| compound | symmetry | case | theory | result |
|---|---|---|---|---|
| tetragonal Sr2TiPbO6 | P4/mmm | at 6 GPa | PBE0 | calculated band gap Eg 2.18 eV |
| orthorhombic BaSrTi2O6 | Pmm2 | +1% biaxial strain in the (100) plane | PET-OMat-S+D3(BJ) (machine-learned potential) | strain energy 1.757 meV per atom; ⟨σ∥⟩ (tension positive) 2.185 GPa |